DFT results

Crystal & Space group & Functional & Result \\
\hline
lanthanum cobalt iridium phosphide (LaCoIrP2) & I-4m2, tetragonal & r2SCAN meta-GGA & volume 17.1 Å³ per atom \\
Mg16Al13 & R3m & r2SCAN meta-GGA & electrons per atom (filled shells, Al 3p) 2.9; band centre from the Fermi level (filled shells, Al 3p) -3.32 eV \\
cesium beryllium tin telluride (Cs2BeSnTe4) & Fddd, orthorhombic & r2SCAN+rVV10 & formation energy -0.73 eV per atom \\
ZnIn2Te3Se & P1, triclinic & r2SCAN+rVV10 & bulk over shear modulus 1.83; longitudinal sound speed 3.16 km/s; transverse sound speed 1.78 km/s; mean sound speed 1.98 km/s; Debye temperature 186 K; minimum lattice thermal conductivity 0.37 W/(m K) \\
calcium lanthanum nitride (CaLa2N) & R-3m, rhombohedral & r2SCAN+rVV10 & plasma frequency 1.59 eV; rms Fermi velocity 1.99 ×10⁵ m/s; resistivity times mean free path 43.4 ×10⁻¹⁶ Ω m²; lowest plasma frequency 1.11 eV; highest plasma frequency 1.79 eV; resistivity times mean free path along best axis 36.2 ×10⁻¹⁶ Ω m² \\
strontium manganese bromide (Sr2MnBr6) & P2_1/c, monoclinic & r2SCAN+U+rVV10 & electron mass (along b) 2.8 m_e; electron mass (along a) 3.8 m_e; electron mass (normal to the ab plane) 26 m_e \\
Sm-Pd-In compound SmPdIn & P-62m, hexagonal & r2SCAN meta-GGA & nearest neighbours (Pd–In) 2.78 Å; nearest neighbours (Sm–Pd) 3.05 Å \\
Zr4SiTe5 & C2/m, monoclinic & r2SCAN+rVV10 & wavelength (dip in reflectance) 430 nm; reflectance (dip in reflectance) 33 % \\